Computed values

Crystal & Symmetry & Theory & Remark & Result \\
\hline
WSb$_{2}$ & Pa$\bar{3}$, no. 205 & LDA (VWN) & doubtful: it includes the strain energy of another functional's geometry & relative energy E$_{rel}$ (reference: Pnnm structure) 451.7 meV/atom \\
Zr4SnS10 & C2/m & PET-OMAD-S+D3(BJ) (machine-learned potential) & - & formation energy -1.45 eV atom⁻¹ \\